amorphous AlF3, reaction Al(PMe3)* + PMe3(g) → Al(PMe3)2* at a top Al atom (originally bonded to 5 F), lateral cell area of 1.39 nm²
functional: r2SCAN+rVV10
remark: not checked against measurements; a state may be metastable; one site of one small amorphous model
reaction energy of the ligand uptake step: -1.16 eV

fluorinated α-Al2O3(0001) with 10.2×10¹⁴ F/cm², reaction Al(C2H5)* + F* + C2H6(g) → Al(C2H5)2* + HF(g) at a top Al atom (originally bonded to 3 F and 3 O), with surface reconstruction, 1.37 nm² surface cell
functional: ωB97M-V//r2SCAN+rVV10
remark: not checked against measurements; a state may be metastable; the starting site has a lower form; the surface has many rebuilt forms, and lower ones may exist
reaction energy of the ligand uptake step: 2.97 eV

amorphous HfO2 with 6.7 F/nm², reaction Hf(acac)3* + F* + Hacac(g) → Hf(acac)4* + HF(g) at a top Hf atom (originally bonded to 5 F and 1 O), lateral cell area of 1.19 nm²
functional: rev-vdW-DF2//r2SCAN+rVV10
remark: not checked against measurements; a state may be metastable; crowded by its periodic images; one patch of a glass that a learned potential made; the surface is metastable, as it has a lower form
reaction energy of the ligand uptake step: 0.37 eV

YF3(010), reaction Y(NH3)* + NH3(g) → Y(NH3)2* at a top Y atom (originally bonded to 8 F), 1.66 nm² cell
functional: rev-vdW-DF2//r2SCAN+rVV10
remark: not checked against measurements; a state may be metastable
reaction energy of the ligand uptake step: 0.57 eV